Computed values

| Formula | Space group | Case | Theory | Remark | Electron work function [eV] |
|---|---|---|---|---|---|
| Nb8Co | I4/mmm | (100)-oriented surface, 9.6 Å thick film | r2SCAN meta-GGA | doubtful | 3.7 |
| CoCu4 | - | (0001)-oriented film, approx. thickness: 10 Å, orientation: {111} (parent cubic basis), substitution: Ru for outermost Cu | HSE06 hybrid DFT | doubtful | 5.6 |
| FeCo3Pd2 | P-3m1 | (10-10) surface, 4.5 Å film | r2SCAN meta-GGA | - | 4.7 |
| CoAu5 | - | (101) film, about 11 Å thick ({331} on the underlying cubic axes), with Ag for the outermost Au | HSE12 | - | 4.2 |
| MnAl3 | P4_2/mnm | (100)-oriented surface, 15.5 Å thick film | r2SCAN+rVV10 | - | 3.8 |
| MgIn8 | - | (001)-oriented film, t ≈ 10 Å, outermost In atoms replaced with Cd | GAM | - | 4.0 |
| double perovskite MgLa2RhO6 | - | (010)-oriented surface, 11.2 Å thick film | r2SCAN meta-GGA | - | 5.1 |
| ZrPtZnIn | F-43m | (110) surface, 4.6 Å film | r2SCAN+SOC | - | 4.4 |
| TiCoAl | I4mm | (100)-oriented surface, 5.6 Å thick film | BEEF-vdW | - | 4.0 |
| Pd8InAl2 | C2/m | (100)-oriented surface, 12.9 Å thick film | HSE06 hybrid DFT | - | 4.4 |
| Y2IrSi2 | - | (100)-oriented film, approximately 13 Å thick, indexed in the unit cell of the ordered structure | DFT (PBEsol) | - | 3.4 |
| Hf2Si | I4/mcm | (100) surface, 6.5 Å film | r2SCAN meta-GGA | - | 2.9 |
| Sc4PdIn3 | P4/mmm | (110)-oriented surface, 4.6 Å thick film | HSE06 hybrid DFT | - | 3.6 |
| ZrAuGa | P6_3mc | (11-20)-oriented surface, 4.4 Å thick film | r2SCAN+SOC | - | 4.5 |
| CoPtNi2 | I4/mmm | (100)-oriented surface, 3.6 Å thick film | PBEsol+SOC | - | 5.2 |
| ZrTiSe4 | C2/m | 2D slab, 1-layer slab | rev-vdW-DF2 | - | 5.4 |